Simulation summary

MgIn$_{2}$Te$_{4}$ in P$\bar{4}$2m, tetragonal | r²SCAN and r²SCAN+rVV10 | static permittivity 10.6
MgSb2Se4 in C2/m | r²SCAN and r²SCAN+rVV10 | static permittivity 20.6
NbVO$_{4}$ in C2/m, monoclinic | r²SCAN+U and HSE06 | static permittivity 16.0
Sr$_{2}$YBiO$_{6}$ in P2$_{1}$/c, monoclinic | DFT-r2SCAN | static permittivity 18.2
NbBr$_{4}$ in C2/m, monoclinic | r²SCAN and r²SCAN+rVV10 | static permittivity 7.8
Ag$_{2}$CdSiSeS$_{3}$ in Cm, monoclinic | DFT-r2SCAN | static permittivity 9.3
Ca6GeO8 in Fm-3m | DFT-r2SCAN | static permittivity 11.6
AuCrGeSe3 in Cmcm | r²SCAN and PBEsol+U | static permittivity 44.4